Computed values

| formula | system | functional | remark | Bader charge of S (ground state) [e] | Bader charge of S (with the core hole, counting its charge) [e] | adsorbate's gain of Bader electrons with the core hole (which overstates the charge transfer) |
|---|---|---|---|---|---|---|
| non-crystalline SiO2 carrying 4.1 OH per nm² of surface | S atom (in C2H5S; bonded to C, and to Si of the surface) of the adsorbed product of the step OH* + EtSH → SEt* + H2O, adsorbed at an areal density of 0.69/nm² | r²SCAN on r²SCAN+rVV10 geometries | one small patch, and a learned potential made the glass; the surface is metastable, as it has a lower form; the product may have lower forms | -0.77 | -0.41 | 0.21 |